First-principles data

## Si_Mg-doped MgZnO2 (Pmc21) at 12.5% site fraction, 2.6×10²¹ Si/cm³, ordered alloy, periodic array of neutral dopants, at the undoped r2SCAN lattice
r2SCAN meta-GGA results
remark: not checked against measurements
change from spin-orbit coupling in the Fermi level's depth in the band (undoped host with as many electrons in rigid bands): 0.000 eV

## 2H-stacked MoS2 (P63/mmc) in which nitrogen substitutes for 1.56% of the sulfur atoms (impurity density 5.8×10²⁰ cm⁻³), bulk layered crystal, periodic array of neutral dopants, at the undoped r2SCAN+rVV10 lattice
r²SCAN on r²SCAN+rVV10 geometries results
remark: not checked against measurements
change from spin-orbit coupling in the Fermi level's depth in the band (undoped host with as many holes in rigid bands): 0.000 eV